Calculated properties

Crystal  Space group  System  Functional  Remark  Result  lab value
orthorhombic La2O6ScY  Amm2  P = 5 GPa  DFT (r2SCAN)  -  me* 1.04 m_e  -
monoclinic Co6Fe5Ti  P2/m  applied [001]–[010] shear of +1.5%  DFT (LDA)  -  average nearest-neighbor distance 2.379 Å; shortest bond length from Fe to its first coordination sphere 2.365 Å; largest Fe–ligand distance in the first coordination shell 2.848 Å  -
trigonal HfSSe3Sn  P3m1  P = 4.5 GPa  B3LYP  -  calculated direct band gap 2.273 eV  -
tetragonal CuGeInS4  I-4  -  DFT-PBE  -  a-axis length 5.629 Å; c 10.23 Å; D_calc 3.885 g/cm^3; average nearest-neighbor distance 2.307 Å; shortest bond length from In to its first coordination sphere 2.511 Å; largest In–ligand distance in the first coordination shell 2.511 Å  CuGeInS4 (tetragonal): density = 4.0777 g/cm³ (calculated from X-ray cell)
hexagonal NaOTl  P63mc  biaxial ε∥ = +1%, (0001) plane  DFT-PBEsol  -  me* 0.26 m_e  -
cubic Ba2O6PbZr  Fm-3m  -  DFT-PBEsol  -  calculated direct band gap 2.387 eV  -
Pd  Fm-3m  -  DFT-PBE  -  bulk modulus K 167 GPa  bulk modulus = 189 GPa (fcc, 293 K, adiabatic)
orthorhombic Al3As2InSb2  Pmm2  -  PBE+D3  -  cell volume per atom 27.8 Å^3/atom  -
tetragonal CuSn  P4/mmm  -  DFT-PBE  -  lowest Γ-point phonon frequency excluding acoustic modes (imaginary reported as negative) 68.32 cm^-1  -
tetragonal BiO4Sb  I41/a  -  DFT-PBE  -  D_calc 7.763 g/cm^3; average nearest-neighbor distance 2.014 Å; a-axis length 5.391 Å; c 11.62 Å; Sb-site bond length averaged over the 4 nearest neighbours 1.931 Å  -
orthorhombic AgAl2CuNi2  Amm2  -  MACE-MPA-0 (machine-learned potential)  without LO-TO splitting  maximum zone-center phonon frequency (no LO-TO splitting) 355 cm^-1  -
tetragonal ordered W0.75Mo0.25O3  P4mm  biaxial ε∥ = -1.5%, (001) plane  DFT-PBE  doubtful: the gap is so narrow that the bands may be crossed or inverted  calculated direct band gap 0.094 eV  -
PbSnBi2  P-6m2  -  DFT (LDA)  -  D_calc 8.200 g/cm^3; average nearest-neighbor distance 3.049 Å; a-axis length 5.281 Å; c 6.237 Å; Bi-site bond length averaged over the 5 nearest neighbours 3.077 Å  -
trigonal Mg2P2Sr  P-3m1  -  PBE0@PBE  -  calculated direct band gap 3.595 eV  -
PtSSe  -  atomically thin sheet  DFT-PBEsol  -  average in-plane Young's modulus of the sheet 73.50 N/m  -
NaRhO2  Fd-3m  -  DFT-PBE  -  D_calc 5.902 g/cm^3; average nearest-neighbor distance 2.166 Å; a-axis length 8.924 Å; Na-site bond length averaged over the 6 nearest neighbours 2.392 Å  -